Calculated properties

Task: estimate the r²SCAN result for the (110) TlBi2O6 surface (No. 136).
Answer: WF 6.50 eV

Task: estimate the r²SCAN result for the (10-11) Pd5AuIn3 surface (No. 193).
Answer: WF 4.44 eV

Q: What does r²SCAN+rVV10 give for the (001) surface of La3Mg2 (I4/mmm)?
A: The WF is 2.61 eV.

Task: estimate the r²SCAN result for the (111) Ti3InB surface (No. 221).
Answer: WF 4.67 eV

Q: What does r²SCAN give for the (10-11) K3Mn2O8 surface (No. 166)?
A: The WF is 3.90 eV.

Task: estimate the r²SCAN result for the (011) surface of Zr3ZnN (Cmcm).
Answer: WF 3.55 eV

Q: What does RPBE give for the (010) RhBiSb surface (No. 14)?
A: The WF is 4.27 eV.

Q: What does r²SCAN give for the (010) Y3BiTe2 surface (No. 71)?
A: The WF is 3.12 eV.

Task: estimate the r²SCAN result for the (11-22) ThMn2Co3 surface (No. 191).
Answer: WF 3.78 eV

Task: estimate the r²SCAN result for the (310) surface of Mo3Al2C (P4132).
Answer: WF 4.36 eV

Q: What does r²SCAN give for the (401) Hf5Sn2 surface (No. 12)?
A: The WF is 4.11 eV.

Task: estimate the GGA-PBEsol result for the (041) YNiAl2 surface (No. 63) (spin polarization neglected).
Answer: WF 3.77 eV

Task: estimate the r²SCAN result for the (101) Sc4ZrN5 surface (No. 12).
Answer: WF 2.35 eV

Task: estimate the RPBE result for the (103) Re2Al surface (No. 139).
Answer: WF 4.92 eV

Task: estimate the r²SCAN result for the (103) surface of WGe2 (I4/mmm).
Answer: WF 4.45 eV

Q: What does r²SCAN give for the (101) Ni8ZnSi2 surface (No. 71) (spin polarization neglected)?
A: The WF is 4.54 eV.

Q: What does r²SCAN give for the (103) surface of AcHf2N3 (Immm)?
A: The WF is 2.78 eV.

Task: estimate the r²SCAN+rVV10 result for the (100) surface of Sc6Pt5 (Immm).
Answer: WF 3.72 eV

Q: What does r²SCAN give for the (10-11) surface of Zr2Co17 (R-3m)?
A: The WF is 4.31 eV.

Q: What does GGA-PBEsol give for the (101) scandium monoxide surface (No. 59)?
A: The WF is 3.29 eV.

Q: What does r²SCAN give for the (001) surface of Y3ZnN (Pnma)?
A: The WF is 2.55 eV.

Task: estimate the r²SCAN result for the (111) surface of VW (Cmmm).
Answer: WF 4.86 eV

Task: estimate the r²SCAN+rVV10 result for the (001) surface of Sc4PS2 (Cmcm).
Answer: WF 3.35 eV

Task: estimate the r²SCAN result for the (01-11) FePd2 surface (No. 164).
Answer: WF 4.83 eV